## Ba2HfNbO6 [Fm-3m, cubic], u: 3.9, j: 0.35, bands: r2scan, kelvin: 600
r2SCAN+DMFT on the frontier bands at 600 K with U = 3.9 eV and J = 0.35 eV results
instantaneous local moment along one axis by DMFT on the frontier bands: 1 μB

## WReCo2Si2 [Imm2, orthorhombic]
r²SCAN results
volume: 11.8 Å³ per atom